DFT results

rocksalt NiO(110), 4.5 Å thick layer / optB86b-vdW (remark: not the ground state; doubtful: it includes the strain energy of another functional's geometry) / specific surface energy: 1.24 J m-2
ZrO2 (Pca21), neutral O vacancy (4-fold site), 24-atom cell, O-rich / DFT (PBE) (remark: doubtful: it includes the strain energy of another functional's geometry) / energy of formation: 5.69 eV
B2 RhAl (Pm3̄m), Fe replacing Rh (Fe_Rh), site fraction 1/16 / DFT (PBE) / lattice parameter a: 2.994 Å / doped-site bond distance d_avg, averaged over the 8 nearest neighbours: 2.537 Å / volume change per atom: -0.813 %
cubic V₄GaS₈(001), 14.4 Å thick layer / DFT (PBEsol) / net magnetization: 0.27 Bohr magnetons per atom